First-principles data

B2 ScAg [Pm-3m] was studied in rev-vdW-DF2, where its theoretical band gap equals 0.00 eV.
ScInN2 [P-4m2] (under biaxial strain of +1% in the (001) plane) was studied in mBJ, where its theoretical band gap equals 2.40 eV.
caesium calcium hydride (CsCaH3) [Pm-3m] was studied in PBEsol0, where its theoretical band gap equals 4.75 eV.
TiSiC2 [P3m1] (uniaxially strained by -2% along [0001]) was studied in GLLB-SC, where its theoretical band gap equals 2.14 eV.
In the lab, unstrained HfZn2 (cubic Laves, MgCu2 type, Fd-3m) shows a band gap of 0 eV (a metal, no gap). Within LDA, cubic Laves phase HfZn2 (under biaxial strain of +0.8% in the (001) plane) is found to have a theoretical band gap of 0.00 eV.
In the lab, SiO2 (quartz, P3121) at ambient pressure shows a band gap of 9.0 eV (approximate). Within HSE06@PBE, alpha-quartz silicon(IV) oxide [P3_121] (at 8 GPa) is found to have a theoretical band gap of 8.22 eV.
Within PBE0@PBE, SnSiO4 [Cmmm] is found to have a theoretical band gap of 4.78 eV.
In experiments on HfO2 (amorphous), the band gap is 5.7 eV (electron energy loss spectroscopy). Within PBEsol, anatase hafnium(IV) oxide [I4_1/amd] is found to have a theoretical band gap of 4.39 eV.